DFT results

tetragonal Ti₄PtBi₂ [I4/mcm] by r²SCAN -> heat of formation -0.5 eV per atom
Mn4CoPt15 [P4/mmm] by r²SCAN -> heat of formation -0.4 eV per atom
orthorhombic NiPd₃O₆ [Cmmm] by r2SCAN+U -> heat of formation -0.7 eV per atom
monoclinic Pd₅Si [C2/m] by r²SCAN -> heat of formation -0.3 eV per atom
CoPd3As2 [Ibam] by r²SCAN -> heat of formation -0.3 eV per atom
KAgPd2F8 [P2/m] by r²SCAN -> heat of formation -1.7 eV per atom
orthorhombic Sc₃MnC₃ [Cmcm] by r²SCAN -> heat of formation -0.5 eV per atom
monoclinic C₁₂H₈N₂O₇S [Cc] by r2SCAN+rVV10 -> heat of formation -0.2 eV per atom
cubic Ra₂ScPuO₆ [Fm3̄m] by r2SCAN+U -> heat of formation -3.4 eV per atom
Ba2PbYCu3O7 [Cm] by r²SCAN -> heat of formation -2.0 eV per atom
orthorhombic YCr₂SiC [Cmcm] by r²SCAN -> heat of formation -0.4 eV per atom
trigonal GdGaI [P3̄m1] by r2SCAN+rVV10 -> heat of formation -1.2 eV per atom
Sr4AlIrO8 [P21/c] by r²SCAN -> heat of formation -2.6 eV per atom
monoclinic Ac₄RhIr₂ [C2/m] by r²SCAN -> heat of formation -0.7 eV per atom
CsLu2CuS4 [Cmcm] by r²SCAN -> heat of formation -1.8 eV per atom
monoclinic LiCaBr₃ [P2₁/m] by r2SCAN+rVV10 -> heat of formation -2.1 eV per atom
Cu3Co3Te8 [R-3m] by r²SCAN -> heat of formation -0.1 eV per atom
rhombohedral Na₃Ac₃US₈ [R3̄m] by r2SCAN+rVV10 -> heat of formation -2.0 eV per atom
monoclinic Bi₂ZnSnO₆ [P2₁/c] by r²SCAN -> heat of formation -1.5 eV per atom
trigonal LiGaUCl₆ [P3̄1c] by r2SCAN+U -> heat of formation -1.8 eV per atom
Y3Ga3Si2 [Cmcm] by r²SCAN -> heat of formation -0.7 eV per atom
tetragonal La₂AgAl₃Ge₄ [P4̄m2] by r²SCAN -> heat of formation -0.4 eV per atom
orthorhombic AgAuSe [Cmcm] by r²SCAN -> heat of formation -0.1 eV per atom
tetragonal HfPt₆Al [P4/mmm] by r²SCAN -> heat of formation -0.9 eV per atom
tetragonal HfTi₂Pd₄Sb₄ [I4̄2m] by r²SCAN -> heat of formation -0.7 eV per atom
orthorhombic CrFe₂CoP₂ [Pmc2₁] by r²SCAN -> heat of formation -0.4 eV per atom
monoclinic Mg₅FeCl₁₂ [C2/m] by r2SCAN+U+rVV10 -> heat of formation -2.0 eV per atom
tetragonal La₂Cu₄Zn₃In [P4̄m2] by r²SCAN -> heat of formation -0.3 eV per atom
Ca2Pt2Ge [Fdd2] by r²SCAN -> heat of formation -1.0 eV per atom
orthorhombic Sr₈Pd₃In₄N₅ [Immm] by r²SCAN -> heat of formation -0.6 eV per atom
tetragonal Pt₅CuP [P4/mmm] by r²SCAN -> heat of formation -0.3 eV per atom
rhombohedral MoGa₁₂Al₆ [R3̄] by r²SCAN -> heat of formation 0.0 eV per atom